Relaxed structures from a DFT study of Ga on P's site at the P core of the 90° Shockley partial in InP (F-43m)

They can include metastable forms and reference structures, such as a clean host or a free molecule. Learned potentials proposed many of the starting structures, and made any amorphous part.

The defect in the dipole's cell (GaIn288P287, charge -2), relaxed in r2SCAN:
576
Lattice="20.4103 -20.5032 0.021 22.9027 20.5032 -0.0398 0 0 16.707" pbc="T T T"
P 11.418 -10.661 0.02
P 21.139 -7.265 0.003
P 28.297 -7.281 0.003
In 8.951 -6.363 0.014
In 23.55 -6.399 0.001
In 30.7 -6.439 0.027
P 30.796 -3.903 0.015
P 37.68 -3.929 -0.006
P 8.852 -3.808 0.014
P 23.7 -3.839 -0.003
In 3.96 -2.976 0.005
In 18.933 -2.988 -0.002
In 26.113 -2.957 -0.007
P 19.366 -0.454 -0.008
In 1.108 0.425 0.002
In 8.186 0.407 0.033
P 36.851 2.918 -0.018
P 22.077 2.988 -0.009
In 17.38 3.898 -0.004
In 24.499 3.861 -0.011
P 17.444 6.439 0.005
P 24.604 6.419 -0.006
P 31.878 6.39 0.028
In 19.835 7.282 -0.004
In 27.028 7.263 0
In 34.307 7.252 -0.008
P 12.648 9.786 -0.013
P 19.842 9.831 0.003
P 27.055 9.828 -0.007
In 15.043 10.629 0.033
In 22.236 10.695 -0.01
In 29.472 10.693 0.005
P 22.181 13.251 -0.015
P 29.439 13.256 -0.017
In 17.378 14.037 -0.008
In 24.583 14.107 -0.022
P 3.536 -0.438 0.066
In 31.896 3.801 0.087
P 15 13.166 0.087
In 33.181 -2.983 0.224
In 14.546 0.592 0.197
Ga 33.977 -0.609 0.961
In 12.057 0.595 1.462
P 36.193 -0.616 1.836
P 12.755 -3.717 1.927
In 12.673 -6.296 2.028
In 25.401 0.439 1.99
In 40.837 0.434 2.036
P 11.425 3.037 2.013
In 6.753 3.896 2.031
In 13.788 3.94 2.047
In 9.065 7.282 2.029
In 23.215 17.512 2.047
P 22.844 20.058 2.045
P 17.609 -17.514 2.084
In 20.016 -16.657 2.092
P 19.908 -14.099 2.091
P 27.082 -14.061 2.066
In 15.02 -13.273 2.094
In 22.312 -13.246 2.09
P 15.036 -10.687 2.091
P 22.284 -10.688 2.088
P 29.45 -10.683 2.077
In 31.862 -9.894 2.09
In 10.216 -9.759 2.113
In 17.461 -9.827 2.093
In 24.683 -9.823 2.089
P 31.852 -7.365 2.097
P 17.518 -7.258 2.098
P 24.72 -7.27 2.088
P 10.232 -7.17 2.101
In 19.945 -6.407 2.092
In 27.123 -6.421 2.084
P 27.229 -3.869 2.079
P 5.222 -3.81 2.105
P 20.101 -3.846 2.097
In 36.521 -3.118 2.116
In 22.529 -2.969 2.08
In 29.63 -3.024 2.075
In 7.645 -2.911 2.14
In 15.282 -2.929 2.058
P 30.022 -0.491 2.057
P 15.908 -0.443 2.117
P 22.95 -0.43 2.059
In 4.785 0.432 2.13
In 18.282 0.422 2.108
P 4.39 2.978 2.069
P 18.511 2.979 2.083
P 25.719 2.989 2.063
In 35.499 3.689 2.076
In 28.185 3.814 2.071
In 20.905 3.852 2.083
P 35.508 6.31 2.064
P 21.008 6.409 2.085
P 28.249 6.39 2.08
P 13.842 6.472 2.082
In 30.682 7.249 2.126
In 16.248 7.261 2.093
In 23.41 7.279 2.084
P 16.247 9.801 2.115
P 23.438 9.839 2.081
P 30.704 9.835 2.093
In 18.634 10.666 2.092
In 25.848 10.699 2.079
P 18.58 13.213 2.09
P 25.811 13.261 2.07
In 20.962 14.091 2.074
In 28.225 14.133 2.074
P 20.831 16.643 2.054
In 34.233 -6.514 2.23
P 33.005 2.895 2.229
P 7.24 -0.373 2.252
P 34.162 -4.004 2.371
In 32.406 0.314 2.725
P 12.322 -0.419 3.853
In 37.147 0.413 3.984
P 13.861 -7.182 4.15
In 11.645 -2.883 4.087
P 26.417 -0.441 4.148
P 39.624 -0.436 4.098
In 1.133 0.433 4.149
In 28.808 0.424 4.067
P 14.925 2.97 4.12
P 36.848 2.965 4.144
P 7.875 3.106 4.141
In 39.272 3.833 4.128
In 10.266 3.94 4.112
P 10.257 6.48 4.12
P 24.436 16.651 4.14
In 19.637 17.524 4.141
P 21.222 -17.518 4.179
In 23.621 -16.661 4.182
P 16.275 -14.104 4.177
P 23.506 -14.106 4.178
In 18.691 -13.25 4.177
In 25.901 -13.25 4.172
P 11.42 -10.676 4.192
P 18.676 -10.688 4.177
P 25.856 -10.699 4.174
In 28.255 -9.866 4.168
In 13.833 -9.769 4.169
In 21.089 -9.834 4.176
P 21.139 -7.275 4.176
P 28.254 -7.328 4.175
In 30.667 -6.57 4.181
In 16.312 -6.367 4.182
In 23.545 -6.405 4.173
In 9.03 -6.233 4.192
P 30.636 -4.052 4.165
P 23.684 -3.85 4.17
P 37.712 -3.922 4.213
P 16.433 -3.803 4.19
P 9.067 -3.626 4.198
In 3.934 -2.985 4.182
In 18.901 -2.969 4.178
In 26.094 -2.989 4.162
P 3.541 -0.443 4.173
P 19.363 -0.438 4.235
In 14.718 0.398 4.193
In 21.795 0.433 4.175
P 29.359 2.948 4.192
P 22.092 2.985 4.165
In 17.315 3.827 4.163
In 24.514 3.852 4.153
P 17.411 6.384 4.18
P 24.62 6.417 4.163
P 31.873 6.373 4.243
In 19.805 7.249 4.172
In 34.309 7.233 4.152
In 12.655 7.288 4.17
In 27.042 7.279 4.162
P 12.644 9.823 4.176
P 19.828 9.803 4.175
P 27.081 9.852 4.162
In 15.055 10.61 4.214
In 22.222 10.679 4.168
In 29.501 10.741 4.171
P 22.172 13.235 4.16
P 29.508 13.324 4.156
In 17.396 14.039 4.195
In 24.572 14.096 4.155
In 31.863 3.783 4.301
P 15.032 13.138 4.267
In 32.936 -3.096 4.44
In 8.363 0.589 4.38
P 32.176 -0.635 5.202
In 10.847 0.59 5.649
P 30.102 -0.634 6.014
P 36.129 -0.492 6.131
In 29.575 -3.135 6.248
In 40.852 0.434 6.166
P 11.433 3.038 6.175
In 20.894 3.836 6.248
In 13.824 3.856 6.223
In 28.135 3.856 6.245
P 13.837 6.41 6.239
P 35.552 6.402 6.249
In 9.069 7.281 6.22
In 23.406 7.266 6.248
In 25.845 10.685 6.248
P 25.802 13.245 6.24
In 28.213 14.114 6.236
P 20.842 16.648 6.231
In 23.225 17.522 6.231
P 22.878 20.074 6.207
P 17.6 -17.516 6.262
In 20.012 -16.661 6.267
P 19.901 -14.102 6.269
P 27.084 -14.064 6.274
In 22.309 -13.252 6.268
In 15.065 -13.228 6.264
P 15.05 -10.657 6.255
P 22.277 -10.693 6.268
P 29.453 -10.678 6.26
In 31.858 -9.867 6.286
In 10.217 -9.765 6.278
In 17.476 -9.818 6.263
In 24.676 -9.831 6.26
P 17.529 -7.257 6.257
P 24.705 -7.279 6.265
P 31.849 -7.33 6.295
P 10.231 -7.176 6.276
In 27.11 -6.453 6.266
In 19.953 -6.407 6.262
In 12.672 -6.3 6.262
P 20.103 -3.852 6.257
P 27.179 -3.905 6.268
P 5.201 -3.837 6.26
P 12.743 -3.715 6.268
In 22.528 -2.98 6.26
In 36.503 -3.041 6.267
In 7.613 -2.917 6.263
In 15.249 -2.914 6.3
P 6.995 -0.429 6.313
P 22.938 -0.441 6.27
In 4.626 0.427 6.295
In 18.123 0.427 6.308
In 25.342 0.46 6.26
P 4.381 2.985 6.256
P 18.488 2.971 6.254
P 25.689 3.004 6.258
In 35.641 3.833 6.268
In 6.755 3.89 6.256
P 21.003 6.397 6.257
P 28.232 6.42 6.263
In 16.234 7.24 6.272
In 30.663 7.279 6.302
P 16.246 9.785 6.3
P 23.434 9.826 6.253
P 30.697 9.855 6.268
In 18.638 10.643 6.268
P 18.599 13.19 6.271
In 20.973 14.093 6.251
In 34.242 -6.511 6.356
P 15.661 -0.379 6.417
P 33.22 2.94 6.412
P 34.182 -3.971 6.462
In 33.831 0.448 6.822
P 10.577 -0.434 8.025
In 29.098 0.432 8.218
In 37.352 0.392 8.171
In 25.896 -13.199 8.347
P 25.876 -10.651 8.35
In 28.282 -9.815 8.347
P 13.893 -7.231 8.327
P 37.69 -3.928 8.35
P 16.484 -3.845 8.346
In 26.099 -2.961 8.35
In 11.272 -2.902 8.258
P 19.359 -0.456 8.349
P 39.751 -0.453 8.283
P 26.611 -0.43 8.279
In 21.761 0.439 8.338
P 36.875 2.933 8.346
P 7.934 2.985 8.322
P 22.071 2.988 8.345
P 29.384 2.978 8.316
P 15.005 3.102 8.335
In 39.285 3.846 8.325
In 10.294 3.896 8.275
In 17.382 3.892 8.348
In 24.49 3.865 8.342
P 10.257 6.442 8.301
P 24.598 6.422 8.347
In 34.304 7.245 8.342
In 12.659 7.252 8.325
In 19.838 7.277 8.349
P 12.65 9.792 8.338
P 27.051 9.833 8.345
In 22.24 10.692 8.344
P 22.188 13.247 8.339
P 29.437 13.264 8.334
In 17.391 14.031 8.347
In 24.589 14.105 8.332
P 24.462 16.661 8.318
In 19.635 17.493 8.322
P 21.219 -17.518 8.358
In 23.614 -16.656 8.362
P 16.275 -14.093 8.36
P 23.512 -14.096 8.357
In 18.694 -13.242 8.36
P 11.414 -10.668 8.373
P 18.673 -10.678 8.357
In 13.84 -9.803 8.35
In 21.088 -9.826 8.356
P 21.137 -7.265 8.357
P 28.309 -7.264 8.356
In 8.951 -6.361 8.366
In 16.333 -6.399 8.35
In 23.548 -6.4 8.356
In 30.713 -6.426 8.377
P 30.787 -3.865 8.368
P 8.853 -3.807 8.366
P 23.69 -3.84 8.354
In 3.966 -2.974 8.36
In 18.93 -2.99 8.353
P 3.548 -0.436 8.423
In 1.125 0.431 8.363
In 8.189 0.41 8.385
In 31.871 3.774 8.444
P 17.448 6.432 8.356
P 31.877 6.363 8.382
In 27.019 7.27 8.351
P 19.847 9.826 8.357
In 15.044 10.633 8.381
In 29.467 10.703 8.353
P 15.005 13.178 8.434
In 14.547 0.59 8.549
In 33.196 -3.078 8.628
P 33.941 -0.608 9.266
In 12.057 0.595 9.814
P 36.012 -0.627 10.11
P 12.754 -3.716 10.281
P 17.623 -17.508 10.443
In 20.029 -16.65 10.448
P 19.911 -14.093 10.445
P 27.084 -14.058 10.42
In 22.317 -13.241 10.444
P 15.034 -10.688 10.445
P 22.287 -10.684 10.441
P 29.452 -10.679 10.431
In 31.864 -9.895 10.443
In 17.46 -9.828 10.448
In 24.687 -9.819 10.442
P 31.849 -7.361 10.449
P 24.725 -7.265 10.441
In 19.944 -6.407 10.447
In 27.128 -6.418 10.441
In 12.673 -6.295 10.382
P 27.233 -3.862 10.432
In 22.523 -2.969 10.439
In 15.281 -2.929 10.413
P 30.048 -0.494 10.368
P 22.937 -0.428 10.421
In 25.379 0.447 10.361
In 40.85 0.444 10.394
P 4.393 2.98 10.424
P 11.426 3.037 10.365
P 18.51 2.977 10.439
P 25.705 2.996 10.418
In 35.534 3.704 10.435
In 28.164 3.827 10.427
In 6.756 3.899 10.385
In 13.789 3.939 10.399
In 20.903 3.851 10.44
P 35.503 6.313 10.42
P 21.008 6.408 10.441
P 28.24 6.4 10.431
P 13.843 6.471 10.433
In 9.068 7.284 10.383
In 16.25 7.255 10.442
In 23.408 7.279 10.44
P 23.439 9.839 10.437
P 30.7 9.846 10.437
In 18.638 10.662 10.444
In 25.848 10.7 10.434
P 18.587 13.211 10.444
P 25.814 13.262 10.425
In 20.97 14.086 10.428
In 28.227 14.135 10.429
P 20.839 16.64 10.412
In 23.222 17.511 10.402
P 22.85 20.059 10.397
In 15.022 -13.273 10.451
In 10.215 -9.757 10.464
P 17.517 -7.26 10.453
P 10.231 -7.169 10.453
P 5.226 -3.809 10.46
P 20.097 -3.847 10.453
In 36.513 -3.144 10.46
In 29.635 -3.034 10.455
In 7.649 -2.911 10.493
P 15.906 -0.443 10.472
In 4.796 0.435 10.485
In 18.279 0.422 10.465
In 30.67 7.265 10.462
P 16.251 9.796 10.458
In 34.231 -6.53 10.574
P 7.248 -0.372 10.605
P 33.021 2.888 10.585
P 34.161 -3.997 10.756
In 32.36 0.407 11.032
P 12.32 -0.418 12.207
In 11.645 -2.882 12.441
P 39.582 -0.44 12.409
In 28.849 0.424 12.413
In 37.083 0.397 12.39
P 21.227 -17.517 12.534
In 23.625 -16.659 12.536
P 16.272 -14.108 12.532
P 23.507 -14.104 12.532
In 18.689 -13.252 12.531
In 25.901 -13.248 12.526
P 11.42 -10.67 12.544
P 18.676 -10.689 12.53
P 25.857 -10.697 12.528
In 28.255 -9.866 12.524
In 13.834 -9.766 12.524
In 21.09 -9.833 12.53
P 21.143 -7.273 12.529
P 28.256 -7.326 12.53
P 13.861 -7.179 12.503
In 30.672 -6.58 12.546
In 16.312 -6.366 12.537
In 23.549 -6.402 12.527
In 9.031 -6.232 12.546
P 30.655 -4.06 12.525
P 16.432 -3.802 12.545
P 23.692 -3.846 12.522
In 3.938 -2.986 12.536
In 18.9 -2.968 12.535
In 26.103 -2.983 12.52
P 3.548 -0.444 12.523
P 26.452 -0.435 12.491
In 1.143 0.435 12.499
In 14.716 0.399 12.548
In 21.791 0.435 12.539
P 14.924 2.971 12.473
P 22.09 2.987 12.522
P 29.357 2.957 12.53
P 36.844 2.956 12.502
P 7.875 3.105 12.495
In 17.314 3.828 12.517
In 39.273 3.828 12.483
In 10.267 3.937 12.465
In 24.51 3.856 12.514
P 17.41 6.386 12.533
P 24.619 6.421 12.52
P 10.257 6.477 12.472
In 19.805 7.249 12.527
In 34.309 7.242 12.514
In 12.656 7.285 12.521
In 27.04 7.282 12.521
P 12.644 9.819 12.527
P 19.828 9.803 12.53
P 27.081 9.854 12.517
In 22.223 10.678 12.524
In 29.501 10.744 12.523
P 22.174 13.234 12.517
P 29.508 13.325 12.51
In 17.393 14.046 12.539
In 24.574 14.095 12.51
P 24.44 16.649 12.494
In 19.631 17.523 12.489
P 37.7 -3.908 12.563
P 9.068 -3.626 12.552
P 19.36 -0.437 12.593
P 31.865 6.403 12.567
In 15.057 10.599 12.555
P 15.036 13.127 12.599
In 8.363 0.589 12.737
In 31.845 3.829 12.65
In 32.947 -3.103 12.859
P 32.294 -0.603 13.494
In 10.847 0.589 14.006
P 30.202 -0.636 14.31
P 36.063 -0.507 14.491
In 40.838 0.43 14.491
P 11.433 3.037 14.529
P 22.871 20.073 14.54
P 17.594 -17.519 14.614
In 20.007 -16.664 14.619
P 19.9 -14.104 14.622
P 27.08 -14.069 14.628
In 22.307 -13.252 14.621
In 15.065 -13.224 14.621
P 15.054 -10.653 14.608
P 22.277 -10.693 14.621
P 29.447 -10.689 14.614
In 31.852 -9.884 14.641
In 10.219 -9.762 14.633
In 17.479 -9.815 14.617
In 24.677 -9.828 14.613
P 17.532 -7.255 14.61
P 24.71 -7.276 14.617
P 10.232 -7.173 14.63
In 19.957 -6.405 14.616
In 27.116 -6.445 14.623
In 12.672 -6.298 14.617
P 20.109 -3.85 14.61
P 27.201 -3.894 14.617
P 5.201 -3.84 14.616
P 12.742 -3.713 14.623
In 29.609 -3.136 14.616
In 22.535 -2.977 14.614
In 36.471 -3.036 14.628
In 7.612 -2.919 14.617
P 22.958 -0.439 14.619
In 25.371 0.455 14.612
P 4.379 2.983 14.611
P 18.487 2.974 14.61
P 25.696 3.003 14.609
In 20.894 3.839 14.606
In 28.144 3.849 14.604
In 35.609 3.837 14.623
In 6.753 3.885 14.611
In 13.824 3.856 14.577
P 13.836 6.41 14.593
P 21.002 6.4 14.613
P 28.237 6.416 14.614
P 35.555 6.411 14.603
In 16.232 7.243 14.624
In 9.065 7.272 14.574
In 23.407 7.267 14.607
P 23.434 9.827 14.609
P 30.698 9.859 14.618
In 18.632 10.649 14.618
In 25.846 10.684 14.606
P 18.59 13.196 14.62
P 25.802 13.244 14.596
In 20.966 14.095 14.601
In 28.214 14.11 14.592
P 20.835 16.65 14.58
In 23.218 17.522 14.579
P 31.842 -7.354 14.654
In 34.242 -6.555 14.7
In 15.249 -2.913 14.655
P 6.993 -0.431 14.668
In 4.623 0.425 14.651
In 18.12 0.43 14.665
P 33.175 3.011 14.704
In 30.666 7.283 14.652
P 16.242 9.788 14.65
P 34.184 -4.047 14.824
P 15.659 -0.377 14.772
In 33.761 0.544 15.331
P 10.576 -0.435 16.382
In 37.354 0.363 16.518
In 11.271 -2.902 16.613
P 39.772 -0.452 16.609
P 26.66 -0.433 16.618
In 29.179 0.426 16.57
In 10.293 3.893 16.629
P 21.212 -17.523 16.71
In 23.607 -16.661 16.715
P 16.274 -14.099 16.712
P 23.506 -14.102 16.71
In 18.69 -13.245 16.713
In 25.89 -13.206 16.7
P 18.674 -10.68 16.71
P 25.867 -10.66 16.704
In 13.843 -9.799 16.704
In 21.088 -9.826 16.709
In 28.273 -9.827 16.7
P 13.896 -7.227 16.68
In 16.336 -6.396 16.703
P 16.487 -3.842 16.699
In 21.772 0.438 16.686
P 7.933 2.982 16.676
P 29.408 2.979 16.663
P 15.004 3.104 16.689
In 39.254 3.835 16.674
P 10.255 6.438 16.655
In 12.657 7.249 16.681
P 24.454 16.662 16.668
In 19.619 17.498 16.669
